Simulation summary

Q: What does r2SCAN meta-GGA give for tetragonal Ti2TaVN2 [#99] (-1% isotropic strain within the (100) plane)?
A: The density of states within about 0.2 eV of the Fermi level is 0.451 states/eV per atom, the energy relative to the unstrained cell is 3.110 meV/atom and the mean in-plane stress, positive in tension is -4.208 GPa.

Task: estimate the OFR2 result for orthorhombic BaAg2MnS4 [#23].
Answer: density of states within about 0.2 eV of the Fermi level 0.367 states/eV per atom, spin polarisation near the Fermi level 83.39 % and largest spin moment on one atom 2.994 μB

Task: estimate the DFT-LDA result for ScPtNS [P4/mmm].
Answer: density of states within about 0.2 eV of the Fermi level 0.227 states/eV per atom and mean Fermi velocity 10.11 10⁵ m/s

Q: What does r2SCAN meta-GGA give for D022 NbPd3 (+3% isotropic strain within the (110) plane)?
A: The density of states within about 0.2 eV of the Fermi level is 0.471 states/eV per atom, the mean Fermi velocity is 4.638 10⁵ m/s, the energy relative to the unstrained cell is 31.23 meV/atom and the mean in-plane stress, positive in tension is 10.61 GPa.

Q: What does MS0 give for Au5Al [P4/mmm] (+1.6% biaxial strain in the (001) plane, other dimensions held)?
A: The density of states within about 0.2 eV of the Fermi level is 0.287 states/eV per atom, the energy relative to the unstrained cell is 7.991 meV/atom and the mean in-plane stress, positive in tension is 4.533 GPa.

Q: What does HSE06 hybrid DFT give for Sr2ZrTaO6 [Fm-3m]?
A: The density of states within about 0.2 eV of the Fermi level is 0.170 states/eV per atom, the shear modulus (Hill average) is 84.23 GPa, the Young's modulus (Hill average) is 219.1 GPa, the elastic constant C11 is 370.4 GPa, the elastic constant C12 is 89.57 GPa and the elastic constant C44 is 59.05 GPa.

Q: What does DFT (PBEsol) give for hexagonal VRu3 [#194]?
A: The density of states within about 0.2 eV of the Fermi level is 1.366 states/eV per atom.

Task: estimate the DFT (PBEsol) result for monoclinic Fe2Pt [#12] (pressurized to 3 GPa).
Answer: density of states within about 0.2 eV of the Fermi level 0.856 states/eV per atom, spin polarisation near the Fermi level -37.34 % and largest spin moment on one atom 2.791 μB

Q: What does r2SCAN meta-GGA give for rhombohedral InB4P3Sb2 [#160]?
A: The density of states within about 0.2 eV of the Fermi level is 0.057 states/eV per atom.

Task: estimate the rMS-RPBEl result for hexagonal SrAg4Zn [#187] (+2% isotropic strain within the (0001) plane) (remark: doubtful).
Answer: density of states within about 0.2 eV of the Fermi level 0.434 states/eV per atom

Q: What does HSE06 hybrid DFT give for hexagonal Au2In [#194]?
A: The density of states within about 0.2 eV of the Fermi level is 0.192 states/eV per atom.

Q: What does rev-vdW-DF2 give for orthorhombic ordered CdS0.5Te0.5 [#38]?
A: The density of states within about 0.2 eV of the Fermi level is 0.259 states/eV per atom and the mean Fermi velocity is 5.493 10⁵ m/s.

Q: What does DFT (PBEsol) give for hexagonal Ta4AuHgC2 [#187]?
A: The density of states within about 0.2 eV of the Fermi level is 0.386 states/eV per atom.

Q: What does HSE12 give for FeRh4ZnCd2 [P4/mmm] (remark: not the ground state)?
A: The density of states within about 0.2 eV of the Fermi level is 0.293 states/eV per atom, the spin polarisation near the Fermi level is -50.68 % and the largest spin moment on one atom is 3.823 μB.

Q: What does DFT (PBEsol) give for tetragonal Sr2Ti2Sb2OF2 [#139] (+1.5% isotropic strain within the (001) plane)?
A: The density of states within about 0.2 eV of the Fermi level is 0.406 states/eV per atom, the energy relative to the unstrained cell is 4.184 meV/atom and the mean in-plane stress, positive in tension is 2.262 GPa.

Task: estimate the AM05 result for Fe3Sn [P63/mmc] (-0.5% uniaxial strain along [1-100]).
Answer: density of states within about 0.2 eV of the Fermi level 0.679 states/eV per atom, spin polarisation near the Fermi level -11.88 % and largest spin moment on one atom 2.211 μB
As measured, unstrained Fe3Sn (D0_19, P63/mmc) has an ordered moment of 2.27 μB (for Fe, 77 K).